Calculated properties

crystal	case	functional	result	expt.
wurtzite SiC	-	GGA-PBEsol	Hill shear modulus 184.7 GPa; Young's modulus (Voigt–Reuss–Hill average) 434.2 GPa; elastic constant C11 504.3 GPa; elastic constant C12 111.0 GPa; elastic constant C13 57.42 GPa	SiC (phase not stated): shear modulus 190 GPa (ceramic); SiC (α, P63mc): Young's modulus 490 GPa (single crystal, whisker, tensile modulus along whisker axis)
cubic Li3Sb	strained +3.6% in shear between [001] and [110]	PBEsol+D3	calculated bandgap energy 0.52 eV	unstrained Li3Sb (β, Fm-3m): band gap 1.25 eV